Calculated properties

According to LDA, ordered Sn$_{0.5}$Si$_{0.5}$C (space group R3m) has an incompressibility of 171 GPa. According to SevenNet-l3i5 (machine-learned potential), ordered In$_{1.5}$Al$_{0.5}$O$_{3}$ (space group R3) has an incompressibility of 164 GPa. According to SevenNet-0 (machine-learned potential), PbSr$_{3}$F$_{8}$ (space group Pm$\bar{3}$m) has an incompressibility of 63 GPa. According to PBE, zinc-blende InSb (space group F-43m) has an incompressibility of 37 GPa. Experiment gives it a bulk modulus of 46 GPa (zincblende). According to PET-OMat-S (machine-learned potential), fluorite-type Al$_{2}$Pt has an incompressibility of 132 GPa. At the MACE-MPA-0+D3(BJ) (machine-learned potential) level, ordered In$_{0.25}$Ga$_{0.25}$Al$_{0.5}$Sb (space group P$\bar{4}$m2) shows an incompressibility of 55 GPa. At the GFN1-xTB (tight binding) level, VMoW$_{2}$S$_{8}$ (space group Pmm2) shows an incompressibility of 52 GPa. According to MACE-MPA-0 (machine-learned potential), NiCuFe$_{2}$ (space group P3m1) has an incompressibility of 141 GPa. According to rVV10, ZrSi (space group Fm-3m) has an incompressibility of 110 GPa. According to LDA, K$_{3}$As (space group P6$_{3}$/mmc) has an incompressibility of 19 GPa. At the PET-OMat-S (machine-learned potential) level, Zr$_{2}$SiC$_{3}$ (space group Cm) shows an incompressibility of 170 GPa. According to CHGNet 0.3.0 (machine-learned potential), PbMg$_{2}$ (space group Fm$\bar{3}$m) has an incompressibility of 30 GPa. Experiment gives it a bulk modulus of 38.6 GPa (Voigt average from measured stiffnesses). At the SevenNet-0+D3(BJ) (machine-learned potential) level, ordered ZnSe$_{0.75}$Te$_{0.25}$ (space group P3m1) shows an incompressibility of 60 GPa. At the GFN1-xTB (tight binding) level, GaAl2PAs2 (space group I-4m2) shows an incompressibility of 65 GPa. At the r2SCAN level, IrNi (space group P4/mmm) shows an incompressibility of 299 GPa. According to r2SCAN, NbSiP (space group P4/nmm) has an incompressibility of 175 GPa. At the MACE-MPA-0 (machine-learned potential) level, In$_{6}$P$_{5}$As (space group Cm) shows an incompressibility of 53 GPa. At the MACE-MPA-0 (machine-learned potential) level, Y$_{2}$Mg$_{3}$Sb$_{4}$ (space group P$\bar{4}$3m) shows an incompressibility of 43 GPa. According to CHGNet 0.3.0 (machine-learned potential), β′-AgZn has an incompressibility of 84 GPa. At the PBEsol level, body-centered cubic Mo shows an incompressibility of 281 GPa. When it is measured, the bulk modulus is 272.5 GPa (298 K, isothermal). According to LDA, ordered Hg$_{0.5}$Zn$_{0.5}$Se (space group P3m1) has an incompressibility of 62 GPa. At the PET-OMAD-S (machine-learned potential) level, NbBiRb$_{2}$O$_{6}$ (space group Fm$\bar{3}$m) shows an incompressibility of 137 GPa. At the PET-MAD-S 1.6 (machine-learned potential) level, cubic ZrO2 (space group Fm-3m) shows an incompressibility of 246 GPa. As measured, ZrO2 (cubic, Fm-3m) has a bulk modulus of 239 GPa (film, nanostructure, nanocrystalline, 5-10 nm grains, stabilizer-free, derived from indentation, nanoindentation). At the PBE level, Ir$_{3}$Si (space group Pm$\bar{3}$m) shows an incompressibility of 301 GPa.